First-principles data

Q: What does DFT-LDA give for the cubic MgZrPdAg(110) surface in F-43m (4.6 Å film)?
A: The theoretical energy gap is 0.00 eV.

Q: What does HSE06 hybrid DFT give for monoclinic WHfTe3S in Cm (remark: doubtful: it includes the strain energy of another functional's geometry)?
A: The WHfTe4–WHfS4 mixing energy (Cm endmembers as reference) is 21.25 meV atom⁻¹.